Simulation summary

We ran our DFT code (LDA) on the silicon-face (111) surface of cubic SiC with fluorine on two-thirds of its sites and bromine on one-third (remark: counted from the hydrogen-terminated face) and found that its Δ(surface stress) is -0.598 N/m.
When the 1:1:1 Cl/N/NC-terminated Ge(111) surface is calculated with DFT (PBEsol) (remark: counted from the hydrogen-terminated face), the Δ(surface stress) is 3.46 N/m.
We ran our DFT code (LDA) on 1:1:1 F/H/NH2-terminated 3C-SiC(111) (Si face) (remark: counted from the hydrogen-terminated face) and found that its Δ(surface stress) is 0.0655 N/m.
We ran DFT (PBEsol) on the 3C-SiC(111) Si face with a mixed CN/Sb (2:1) termination at a strain of −2% (remark: counted from the hydrogen-terminated face) and found that its Δ(surface stress) is -5.52 N/m.
When ⅓ CH3 + ⅓ CN + ⅓ P on Si(111) at −0.5% strain is calculated with VASP (PBE) (remark: counted from the hydrogen-terminated face), the Δ(surface stress) is 2.07 N/m.
When mixed Br/NC-terminated Si(111) (Br:NC = 2:1) is calculated with our DFT code (LDA) (remark: counted from the hydrogen-terminated face), the Δ(surface stress) is -0.109 N/m.
When the CN-functionalized carbon face of +2.5%-strained 3C-SiC(111) is calculated with VASP (PBE) (remark: counted from the hydrogen-terminated face), the Δ(surface stress) is -2.34 N/m.
We ran DFT (PBEsol) on the 1:1:1 H/I/OCH3-terminated Si(111) surface (ε = −1.5%) (remark: counted from the hydrogen-terminated face) and found that its Δ(surface stress) is -0.268 N/m.
We ran DFT (PBEsol) on ⅔ H + ⅓ Br on Si(111) at −3% strain (remark: counted from the hydrogen-terminated face) and found that its Δ(surface stress) is 0.0787 N/m.
When Ge(111) terminated with 2/3 CF3 and 1/3 Sb is calculated with DFT (PBEsol) (remark: counted from the hydrogen-terminated face), the Δ(surface stress) is -0.943 N/m.
We ran our DFT code (LDA) on (111)-oriented germanium with a mixed monolayer (⅓ Cl, ⅔ CH3) under an applied strain of +1.2% (remark: counted from the hydrogen-terminated face) and found that its Δ(surface stress) is 0.0599 N/m.
We ran VASP (PBE) on ⅔ NC + ⅓ CF3 on the Si face of 3C-SiC(111) at +2.5% strain (remark: counted from the hydrogen-terminated face) and found that its Δ(surface stress) is -8.81 N/m.